At the DFT (LDA) level, the (100) surface of LaBiAl2O6 (I-42m) (5.4 Å film) shows an IP of 5.34 eV.

At the optB88-vdW level, a sheet of BN (Fmm2) (4 layers) shows an IP of 5.95 eV.

According to DFT (LDA), the (11-20) ilmenite-type ZnGeO3 surface (R-3, No. 148) (5.0 Å film) has an IP of 7.37 eV.

At the DFT-PBEsol level, the (010) monoclinic ordered In0.4Ga0.2Al0.4As surface (Cm, No. 8) (6.2 Å film) shows an IP of 5.13 eV.